First-principles data

compound & symmetry & system & theory & remark & result \\
\hline
Cd2ZnTe3 & Cc & - & r2SCAN+rVV10 & - & mean atomic volume 32.3 A^3/atom \\
Sc6SbS4 & Cmcm & migration of the sulfur vacancy, path: the easiest & r2SCAN on a learned potential's paths & - & diffusion barrier 2.43 eV \\
ZnBeSe2 & P-4m2 & (001) surface, ending in half a plane of Zn over Se & DFT (r2SCAN) & - & energy separation of unfilled surface states below the conduction-band bottom 0.22 eV; isotropic surface stress f (tensile positive) -0.5 N/m \\
CaGe2O5 & P-1 & Ca and Ge on each other's sites, charge: 0 & DFT (r2SCAN) & - & ΔE for site exchange of a nearby atom pair 4.72 eV \\
ScGd3O & Pm-3m & (111) slab, outermost layer half a plane of O, subsurface Gd3Sc & DFT (r2SCAN) & - & outward relaxation of surface O atoms relative to the slab center -1.64 Å \\
Y2O2Te & I4/mmm & antisite oxygen on the tellurium sublattice (O_{Te}), in the growth that favours it most & r2SCAN with HSE06 band edges & - & defect formation energy ΔHD,q (q = +2, EF = EV) 1.25 eV; defect formation energy ΔHD,q (q = +1, EF = EV) 2.02 eV; defect formation energy ΔHD,q (q = 0, EF = EV) 1.77 eV \\
SnAg2BaS4 & I222 & (001) slab, outermost layer Ag, subsurface 2 S & DFT (r2SCAN) & - & isotropic surface stress f (tensile positive) 0.8 N/m \\
Hg2SnSiP4 & I-4 & (110) surface, ending in HgSiP2 over P, from the bulk band edges & hybrid DFT (HSE06) & - & VBM depth below vacuum 5.61 eV \\
Bi3Th5 & P63/mcm & (0001) slab, outermost layer half a plane of Th, subsurface Th3Bi3 & r2SCAN+rVV10 & - & isotropic surface stress f (tensile positive) 1.6 N/m \\
HgCuSCl & Pmma & chlorine-site vacancy (V_{Cl}), site 2e at 0.25 0 0.06 & hybrid DFT (HSE06) & - & (-/+) charge transition level above the VBM 1.16 eV; (-/+) charge transition level below the CBM 0.89 eV \\
Be3ZnRbF9 & P-6c2 & terbium on the zinc site (Tb_{Zn}), in the growth that favours it most & r2SCAN with HSE06 band edges & - & formation energy with the Fermi level at midgap 0.26 eV \\
Bi3Ba & Pm-3m & (110) slab, outermost layer BaBi, subsurface 2 Bi & r2SCAN+rVV10 & - & WF 2.94 eV \\
NbTiO4 & Cm & (11-1) slab, outermost layer 3 O, subsurface Nb & DFT (r2SCAN) & - & WF 4.65 eV \\
CuErS2 & Pnma & nickel on the copper site (Ni_{Cu}) & DD-RSH-CAM & 4f levels left out & (0/+) charge transition level above the VBM 1.78 eV; donor ionization energy (0/+) 1.28 eV \\
ilmenite-type MnNiO3 & - & (01-12) slab, outermost layer O, subsurface O and Ni, from the bulk band edges & r2SCAN+U & - & CBM depth below vacuum 4.49 eV \\
trirutile Fe2LiF6 & P42nm & (100) slab, outermost layer 3 F, subsurface LiFe2 & r2SCAN+U & - & energy of filled surface states above the top of the valence band 0.10 eV; isotropic surface stress f (tensile positive) 0.2 N/m \\